DFT results

HSE06@PBE predicts that ordered Mg0.5Zn0.5O in #166 (-2.4% (0001) biaxial strain) has a calculated band gap of 4.64 eV. Experimentally, Mg0.5Zn0.5O (alloy) has a band gap of 4.5 eV (film, metastable solid solution). optB88-vdW predicts that ordered Ge0.5Si0.5O2 in #164 (lattice parameters set to SnSiO4 values) has a calculated band gap of 0.55 eV.